formula & symmetry & system & theory & theoretical bandgap energy [eV] \\
\hline
Ag2 Be1 S4 Ti1 & I-42m, tetragonal & under uniaxial strain of -3% in the [100] direction & TPSSh & 1.66 \\